## triclinic HfNbSSeTe$_{2}$ (space group P1, triclinic)
DFT-LDA results
computed VBM–CBM gap: 0.00 eV

## Hf4Te3Se (space group C2)
HSE results
computed VBM–CBM gap: 0.00 eV

## tetragonal Pt$_{4}$RhV$_{5}$ (space group P4/mmm, tetragonal)
vdW-DF3-opt1 results
computed VBM–CBM gap: 0.00 eV

## monoclinic BiIn$_{3}$Sn (space group P2$_{1}$/m, monoclinic)
HSE results
computed VBM–CBM gap: 0.00 eV

## orthorhombic Ge$_{2}$N$_{2}$O (space group Cmc2$_{1}$, orthorhombic)
GGA-PBEsol results
computed VBM–CBM gap: 2.80 eV

## monoclinic GeSc$_{4}$Te$_{4}$(110) surface (space group C2/m, monoclinic), 7.6 Å thick
GGA-PBEsol results
computed VBM–CBM gap: 0.42 eV

## Rb2PdF3Br (space group Amm2), (110) surface, 7.2 Å film
HISS results
remark: doubtful: the cells may differ in a second way, such as a distortion that only some of them made, so their differences needn't come from the stated change
computed VBM–CBM gap: 4.51 eV

## CdSnSb2 (space group I-42d), (110) surface, 9.2 Å film
DFT-LDA results
computed VBM–CBM gap: 0.24 eV

## cubic GePtSn(110) surface (space group F-43m, cubic), 6.6 Å thick
r²SCAN+SOC results
computed VBM–CBM gap: 0.00 eV

## tetragonal Al$_{5}$Ni$_{3}$Pt$_{2}$(110) surface (space group P4/mmm, tetragonal), 4.2 Å thick
GGA-PBEsol results
computed VBM–CBM gap: 0.00 eV

## monoclinic Co$_{6}$FeGa$_{3}$(010) surface (space group P2$_{1}$/m, monoclinic), 4.0 Å thick
r²SCAN results
computed VBM–CBM gap: 0.00 eV

## plumboselite (O$_{5}$Pb$_{3}$Se)
HSE results
computed VBM–CBM gap: 3.58 eV